## O in place of one N atom 4.8 Å below the N-terminated ε-TaN(10-11) surface
BEEF-vdW on rescaled rev-vdW-DF2 geometries results
remark: the same calculation in rev-vdW-DF2 missed its lab check on pure metals
substitution energy (O taken from gaseous H2O minus H2, N returned to gaseous NH3 minus 3/2 H2): 0.53 eV

## C in place of one Ni atom 1.6 Å below the Ni/Si-terminated NiSi(010) surface, axes b < a < c, C relaxes off the site
rev-vdW-DF2 results
remark: this method missed its lab check on pure metals
energy of substituting carbon from gaseous CH$_4$ less 2 H$_2$ for nickel, with the removed atom going to ferromagnetic solid nickel: 3.27 eV
segregation energy E$_{seg}$ with respect to the same type of site at a depth of 5.0 Å (negative if this site is favoured): -1.14 eV

## Hf in place of one Si atom in the top plane of the Si-terminated tetragonal WSi2(112) surface
rev-vdW-DF2 results
remark: this method missed its lab check on pure metals
E$_f$(Hf_Si) with respect to solid Hf and Si: -0.08 eV
segregation energy E$_{seg}$ with respect to the same type of site at a depth of 4.4 Å (negative if this site is favoured): -1.25 eV

## Si-terminated MnP-type RhSi(011) with one Si atom replaced by C at a depth of 2.6 Å, axes b < a < c
rev-vdW-DF2 results
remark: this method missed its lab check on pure metals
substitution energy of C for Si (C referenced to gas-phase CH$_4$ minus 2 H$_2$, Si to solid Si): 4.47 eV
segregation energy E$_{seg}$ with respect to the same type of site at a depth of 4.2 Å (negative if this site is favoured): -0.41 eV

## substitutional Ni atom in the top layer of W(110)
RPBE on rescaled rev-vdW-DF2 geometries results
remark: the same calculation in rev-vdW-DF2 missed its lab check on pure metals
energy change on replacing one W with Ni (solid W and ferromagnetic solid Ni reservoirs): 0.05 eV
segregation energy E$_{seg}$ with respect to the same type of site at a depth of 4.4 Å (negative if this site is favoured): -1.00 eV

## bromine incorporated at one Sc lattice site 4.8 Å beneath the ScSi(010) surface (Sc-terminated), axes c < a < b, Br relaxes off the site
rev-vdW-DF2 results
remark: this method missed its lab check on pure metals; run without spin, though it may be magnetic; metastable, as a structure with a displaced host atom lies lower
reaction energy for substituting Br for Sc, consuming HBr(g) and yielding ½ H$_2$(g) and Sc(s): 3.53 eV

## substitutional Br at the Ta site 4.2 Å below the Si-terminated TaSi$_2$(10$\bar{1}$2) surface, Br relaxes off the site
rev-vdW-DF2 results
remark: this method missed its lab check on pure metals; a host atom moved far off its site
reaction energy for substituting Br for Ta, consuming HBr(g) and yielding ½ H$_2$(g) and Ta(s): 5.57 eV

## Si-terminated C54 TiSi$_2$(111) slab with Pd substituted at one Si site 0.6 Å below the surface, axes a < b < c
RPBE on rescaled rev-vdW-DF2 geometries results
remark: the same calculation in rev-vdW-DF2 missed its lab check on pure metals; the clean surface is partly reconstructed; metastable, as a structure with a displaced host atom lies lower
E$_f$(Pd_Si) with respect to solid Pd and Si: 0.31 eV
segregation energy E$_{seg}$ with respect to the same type of site at a depth of 4.4 Å (negative if this site is favoured): -0.33 eV

## Sb in place of one Ir atom 4.6 Å below the stepped Ir(211) surface
BEEF-vdW on rescaled rev-vdW-DF2 geometries results
remark: the same calculation in rev-vdW-DF2 missed its lab check on pure metals
substitutional impurity formation energy (μ_Sb set by gaseous SbH$_3$ minus 3/2 H$_2$, μ_Ir by bulk solid Ir): -0.07 eV

## one W atom filling a monovacancy 2.3 Å beneath the Pd(111) surface
rev-vdW-DF2 results
remark: this method missed its lab check on pure metals
E$_f$(W_Pd) with respect to solid W and Pd: -1.66 eV
segregation energy E$_{seg}$ with respect to the same type of site at a depth of 4.5 Å (negative if this site is favoured): -0.20 eV

## amorphous Ni$_{50}$Zr$_{50}$ with one Ni atom replaced by Rh, mean over sites
PBEsol on r2SCAN geometries results
remark: not checked against measurements; a learned potential made the glass; only 2 sites gave a value
substitutional energy with respect to bulk rhodium and bulk nickel: -0.62 eV

## tantalum incorporated at one Si lattice site 4.6 Å beneath the NiSi$_2$(111) surface (Si-terminated)
BEEF-vdW on rescaled rev-vdW-DF2 geometries results
remark: the same calculation in rev-vdW-DF2 missed its lab check on pure metals
E$_f$(Ta_Si) with respect to solid Ta and Si: 0.81 eV

## one O atom filling a monovacancy 4.4 Å beneath the Ru(10$\bar{1}$1) surface, O relaxes off the site
RPBE on rescaled rev-vdW-DF2 geometries results
remark: the same calculation in rev-vdW-DF2 missed its lab check on pure metals
O-for-Ru substitutional energy with μ(O) = E(H$_2$O, gas) − E(H$_2$, gas) and μ(Ru) = E(solid Ru) per atom: 4.07 eV

## substitutional Sb on one Si site 0.5 Å below the Si-terminated (112) surface of tetragonal MoSi$_2$
r2SCAN+rVV10 on rescaled rev-vdW-DF2 geometries results
remark: the same calculation in rev-vdW-DF2 missed its lab check on pure metals
substitutional impurity formation energy (μ_Sb set by gaseous SbH$_3$ minus 3/2 H$_2$, μ_Si by bulk solid Si): -1.45 eV
segregation energy E$_{seg}$ with respect to the same type of site at a depth of 4.4 Å (negative if this site is favoured): -1.92 eV

## Si in place of one Ti atom 1.1 Å below the Si/Ti-terminated Ti5Si3(0001) surface
BEEF-vdW on rescaled rev-vdW-DF2 geometries results
remark: the same calculation in rev-vdW-DF2 missed its lab check on pure metals
E$_f$(Si_Ti) with respect to solid Si and Ti: 1.74 eV
segregation energy E$_{seg}$ with respect to the same type of site at a depth of 3.8 Å (negative if this site is favoured): 0.12 eV

## Zn in place of one Mo atom 1.4 Å below the Mo(100) surface
rev-vdW-DF2 results
remark: this method missed its lab check on pure metals
E$_f$(Zn_Mo) with respect to solid Zn and Mo: 0.93 eV
segregation energy E$_{seg}$ with respect to the same type of site at a depth of 4.6 Å (negative if this site is favoured): 0.05 eV